Simulation summary

[hybrid DFT (HSE06)] L12 Co3V, rhenium substitutional on vanadium, substitution level 1/8: density of states within about 0.4 eV of the Fermi level = 0.467 states/eV per atom
[DFT (r2SCAN)] CaNiAsN (P4/nmm), Ba substituting for Ca, 1 in 8: density of states within about 0.4 eV of the Fermi level = 0.380 states/eV per atom
[WC] CaInLa2 (#123), neutral calcium vacancy, 32-atom simulation cell: density of states within about 0.4 eV of the Fermi level = 1.190 states/eV per atom
[optPBE-vdW] Al2In4N3P3 (#8): density of states within about 0.4 eV of the Fermi level = 0.105 states/eV per atom
[DFT (LDA)] Ge2W (#139), gold substitutional on tungsten, substitution level 1/9: density of states within about 0.4 eV of the Fermi level = 0.265 states/eV per atom
[hybrid DFT (HSE06)] InPdZr6 (#200): density of states within about 0.4 eV of the Fermi level = 0.794 states/eV per atom
[DFT (r2SCAN)] B2 AlIr (#221), molybdenum substitutional on iridium, 25% Mo doping: density of states within about 0.4 eV of the Fermi level = 0.599 states/eV per atom
[OFR2] BaBiO6Pt (#149), neutral hydrogen interstitial, 27-atom simulation cell: density of states within about 0.4 eV of the Fermi level = 0.559 states/eV per atom
[DFT (PBEsol)] Nb2In (I4/mmm): density of states within about 0.4 eV of the Fermi level = 0.897 states/eV per atom
[DFT (PBEsol)] CaAu6Ge2 (P4/mmm), Ga substituting for Au (12-fold site), 1 in 24: density of states within about 0.4 eV of the Fermi level = 0.309 states/eV per atom
[vdW-DF3-opt1] Ti4SbN2S (P-6m2), neutral Sb vacancy, 32-atom cell (remark: doubtful: the average over energy may be far from the value at the Fermi level itself, and can even change the other way): density of states within about 0.4 eV of the Fermi level = 0.560 states/eV per atom
[DFT (PBEsol)] La2PdAgGe2 (P-6m2), Au substituting for Ag, 11.1% Au (remark: doubtful: the cells may differ in a second way, such as a distortion that only some of them made, so their differences needn't come from the stated change): density of states within about 0.4 eV of the Fermi level = 0.716 states/eV per atom